First-principles data

| Formula | Space group | Case | Functional | Remark | Result |
|---|---|---|---|---|---|
| Li14P2N6O3 | P-3 | -1.2% biaxial strain in the (0001) plane | PBEsol | doubtful | hole conductivity effective mass (directional harmonic mean) 2.244 mₑ |
| hexagonal barium strontium bromide Ba2SrBr6 | No. 189 | - | AM05 | - | electron effective mass 0.52 mₑ |